When SrZnOTe (space group P63mc) is calculated with MACE-MPA-0 (machine-learned potential) (remark: without LO-TO splitting), the highest-frequency Γ mode without LO–TO splitting is 555 cm^-1.
When HfTa₂Si₂ (space group P4/mbm, #127) is calculated with MACE-MPA-0 (machine-learned potential) (remark: without LO-TO splitting), the highest-frequency Γ mode without LO–TO splitting is 369 cm^-1.
We ran DFT (LDA) on MnFe2Pt (space group I-4m2) (remark: not the ground state; doubtful; without LO-TO splitting) and found that its highest-frequency Γ mode without LO–TO splitting is 263 cm^-1.
We ran SevenNet-l3i5+D3(BJ) (machine-learned potential) on LiSb₃O₄Cl₂ (space group Amm2, #38) (remark: without LO-TO splitting) and found that its highest-frequency Γ mode without LO–TO splitting is 546 cm^-1.
When Ti₂N₂S (space group Cmc2₁, #36) ([001] axis strained by +2%, remaining dimensions unchanged) is calculated with DFT (r2SCAN) (remark: without LO-TO splitting), the highest-frequency Γ mode without LO–TO splitting is 782 cm^-1.
We ran Stillinger-Weber (force field) on a sheet of WMoS3Se (-2% uniaxial strain in its plane, at right angles to a shortest lattice vector) (remark: without LO-TO splitting) and found that its highest-frequency Γ mode without LO–TO splitting is 490 cm^-1.
We ran hybrid DFT (HSE06) on Hf₂GaC (space group R3m, #160) (remark: without LO-TO splitting) and found that its highest-frequency Γ mode without LO–TO splitting is 619 cm^-1.
We ran DFT (r2SCAN) on ordered PdNiSi₀.₇₅Ge₀.₂₅ (space group I4mm, #107) (remark: without LO-TO splitting) and found that its highest-frequency Γ mode without LO–TO splitting is 421 cm^-1.
We ran PET-OMat-S (machine-learned potential) on CaCoNiSi₂ (space group I-4m2, #119) (remark: without LO-TO splitting) and found that its highest-frequency Γ mode without LO–TO splitting is 360 cm^-1.
When CoIr3Ge2 (space group P3m1) is calculated with PET-OMat-S (machine-learned potential) (remark: without LO-TO splitting), the highest-frequency Γ mode without LO–TO splitting is 266 cm^-1.
When Nb₆Cr₅Ni (space group Immm, #71) is calculated with SevenNet-0 (machine-learned potential) (remark: without LO-TO splitting), the highest-frequency Γ mode without LO–TO splitting is 250 cm^-1.
We ran GFN1-xTB (tight binding) on Pb₄MgSe₂Te₃ (space group I4mm, #107) (remark: without LO-TO splitting) and found that its highest-frequency Γ mode without LO–TO splitting is 229 cm^-1.
When Ta3AgAu2Zn6 (space group Cmmm) is calculated with PET-OMat-S (machine-learned potential) (remark: without LO-TO splitting), the highest-frequency Γ mode without LO–TO splitting is 188 cm^-1.
We ran SevenNet-0 (machine-learned potential) on Pd8Sn2Bi (space group C2/m) (remark: without LO-TO splitting) and found that its highest-frequency Γ mode without LO–TO splitting is 170 cm^-1.
When Rb₂LiScH₆ (space group Fm-3m, #225) is calculated with DFT (r2SCAN) (remark: without LO-TO splitting), the highest-frequency Γ mode without LO–TO splitting is 1345 cm^-1.
We ran PET-OMat-S+D3(BJ) (machine-learned potential) on AsSeBr (space group P3m1, #156) (remark: without LO-TO splitting) and found that its highest-frequency Γ mode without LO–TO splitting is 264 cm^-1.